Sn3Sc6Te11Se (Cm) by rev-vdW-DF2 => E<sub>f</sub> -0.96 eV atom⁻¹